Computed values

r2SCAN+rVV10 gives BaAg2GeS4 (I-42m) a mean electron effective mass of 0.24 m_e.
r2SCAN predicts that potassium strontium tantalum oxide (KSrTaO4) (No. 107) has an electronic permittivity by r2SCAN of 3.86.